First-principles data

Calculations on Ir substituting for Ti in LiNbO3-type zinc metatitanate (1 in 8) with vdW-DF2 (remark: doubtful: it includes the strain energy of another functional's geometry) yield a ΔE_sub of 7.98 eV.
Calculations on Pb substituting for Sn in Hf2SnS3Se3 [P3m1] (1 in 4) with HSE06+D3(BJ) (remark: doubtful: it includes the strain energy of another functional's geometry) yield a ΔE_sub of 1.59 eV.
With r2SCAN+D4, we obtain for Br substituting for Se in Ba2Ag2SeTeF2 [P4mm] (1 in 4) (remark: doubtful: it includes the strain energy of another functional's geometry) a ΔE_sub of 0.67 eV.
Calculations on Cu substituting for V in V2AlC MAX phase [P63/mmc] (1 in 16) with DFT-LDA (remark: doubtful: it includes the strain energy of another functional's geometry) yield a ΔE_sub of 2.71 eV.
With SOGGA, we obtain for Pd substituting for Ag (next to 5 Ag and 7 Pt) in Pt7Ag5 [P2/m] (1 in 10) (remark: doubtful: it includes the strain energy of another functional's geometry) a ΔE_sub of -0.22 eV.
Calculations on Pb substituting for In (site 3 of 7) in In7N3P3As [Cm] (1 in 14) with PET-OMAD-S (machine-learned potential) yield a ΔE_sub of 1.33 eV.
Calculations on Ga substituting for Mg (10-fold site) in Mg4AuSn [R-3m] (1 in 16) with r2SCAN meta-GGA (remark: doubtful) yield a ΔE_sub of 0.16 eV.
Calculations on Ba substituting for Sr in Sr2PdGa10 [I4/mmm] (1 in 4) with DFT (PBEsol) (remark: doubtful: it relaxed to a cell whose proportions differ from the given one's by over 8%) yield a ΔE_sub of -0.14 eV.